low-density amorphous InGaZnO4 (5.53 g/cm³), O atom (bonded to 2 In and 1 Ga; 3.38 Å from the defect) at an O vacancy holding one H (charge +1; as H on metal; the missing O was bonded to 3 In and 1 Zn; nearest metals In at 1.8 Å, In at 2.5 Å, In at 2.8 Å, In at 2.9 Å and Zn at 3.0 Å); DFT (r2SCAN) (remark: not checked against measurements; a learned potential made the glass; without the cell's charged background, about 0.2 eV higher per unit of positive charge; with the core hole its sign may differ); O 1s BE shift (initial state only) vs. mean O BE of the defect-free film: 0.60 eV; O 1s binding energy shift without final-state effects, relative to the same atom in the absence of the defect: 0.62 eV
a-InGaZnO (In:Ga:Zn = 1:3:2), O atom (bonded to 2 Ga and 2 Zn; 3.79 Å from the defect) at an O vacancy holding one H (charge -1; as H on metal; the missing O was bonded to 2 In, 1 Ga and 1 Zn; nearest metals In at 2.0 Å, In at 2.2 Å, Ga at 2.2 Å, Zn at 2.3 Å and Ga at 3.5 Å); DFT (r2SCAN) (remark: not checked against measurements; a learned potential made the glass; metals trap two of the electrons, and in HSE06 such forms are almost never as stable as charge +1; without the cell's charged background, about 0.2 eV higher per unit of positive charge; with the core hole its sign may differ); O 1s BE shift (initial state only) vs. mean O BE of the defect-free film: 0.35 eV; O 1s binding energy shift without final-state effects, relative to the same atom in the absence of the defect: 0.07 eV
a-InGaZnO (In:Ga:Zn = 1:1:4), O atom (bonded to 4 Zn; 2.58 Å from the defect) at an O vacancy holding one H (charge -1; as H on metal; the missing O was bonded to 1 Ga and 2 Zn; nearest metals Zn at 1.6 Å, Zn at 1.7 Å, Zn at 2.1 Å, Zn at 2.2 Å and Zn at 3.3 Å); DFT (r2SCAN) (remark: not checked against measurements; a learned potential made the glass; it may ionize in a larger cell; metals trap two of the electrons, and in HSE06 such forms are almost never as stable as charge +1; includes a lasting rearrangement of the glass; without the cell's charged background, about 0.2 eV higher per unit of positive charge; with the core hole its sign may differ); O 1s BE shift (initial state only) vs. mean O BE of the defect-free film: -0.11 eV; O 1s binding energy shift without final-state effects, relative to the same atom in the absence of the defect: -0.12 eV
a-InGaZnO (In:Ga:Zn = 1:3:6), O atom (bonded to 1 In, 1 Ga and 2 Zn; 3.20 Å from the defect) at an O vacancy (charge 0; the missing O was bonded to 1 In and 2 Zn; nearest metals Zn at 1.6 Å, Zn at 1.7 Å, In at 1.9 Å, Zn at 3.0 Å and Zn at 3.0 Å); DFT (r2SCAN) (remark: not checked against measurements; a learned potential made the glass; with the core hole its sign may differ); O 1s BE shift (initial state only) vs. mean O BE of the defect-free film: -0.10 eV; O 1s binding energy shift without final-state effects, relative to the same atom in the absence of the defect: -0.08 eV
amorphous In-Ga-Zn oxide (In:Ga:Zn = 1:1:2), O atom (bonded to 1 In, 1 Ga and 2 Zn; 2.43 Å from the defect) at an O vacancy (charge +2; the missing O was bonded to 2 In and 2 Zn; nearest metals In at 2.0 Å, Zn at 2.4 Å, In at 2.5 Å, Zn at 3.2 Å and Zn at 3.3 Å); DFT (r2SCAN) (remark: not checked against measurements; a learned potential made the glass; includes a lasting rearrangement of the glass; without the cell's charged background, about 0.2 eV higher per unit of positive charge; with the core hole its sign may differ); O 1s BE shift (initial state only) vs. mean O BE of the defect-free film: 0.36 eV; O 1s binding energy shift without final-state effects, relative to the same atom in the absence of the defect: 0.29 eV
amorphous In-Zn-O with In:Zn = 1:2, O atom (bonded to 2 In and 2 Zn; 3.70 Å from the defect) at an O vacancy (charge +2; the missing O was bonded to 1 In and 3 Zn; nearest metals In at 2.3 Å, Zn at 2.4 Å, Zn at 2.5 Å, Zn at 2.7 Å and Zn at 3.3 Å); DFT (r2SCAN) (remark: not checked against measurements; a learned potential made the glass; without the cell's charged background, about 0.2 eV higher per unit of positive charge; with the core hole its sign may differ); O 1s BE shift (initial state only) vs. mean O BE of the defect-free film: 0.19 eV; O 1s binding energy shift without final-state effects, relative to the same atom in the absence of the defect: 0.15 eV
a-InGaZnO (In:Ga:Zn = 10:1:1), O atom (bonded to 3 In; 2.78 Å from the defect) at an O vacancy (charge +2; the missing O was bonded to 4 In; nearest metals In at 2.1 Å, In at 2.3 Å, In at 2.7 Å, In at 2.9 Å and In at 3.2 Å); DFT (r2SCAN) (remark: not checked against measurements; a learned potential made the glass; without the cell's charged background, about 0.2 eV higher per unit of positive charge; with the core hole its sign may differ); O 1s BE shift (initial state only) vs. mean O BE of the defect-free film: -0.22 eV; O 1s binding energy shift without final-state effects, relative to the same atom in the absence of the defect: 0.01 eV
a-InGaZnO (In:Ga:Zn = 3:1:2), O atom (bonded to 2 In and 2 Zn; 2.72 Å from the defect) at an O vacancy holding one H (charge -1; as H on metal; the missing O was bonded to 4 In; nearest metals In at 1.9 Å, In at 2.0 Å, In at 2.3 Å, In at 2.3 Å and Ga at 3.5 Å); DFT (r2SCAN) (remark: not checked against measurements; a learned potential made the glass; metals trap two of the electrons, and in HSE06 such forms are almost never as stable as charge +1; without the cell's charged background, about 0.2 eV higher per unit of positive charge; with the core hole its sign may differ); O 1s BE shift (initial state only) vs. mean O BE of the defect-free film: 0.28 eV; O 1s binding energy shift without final-state effects, relative to the same atom in the absence of the defect: -0.05 eV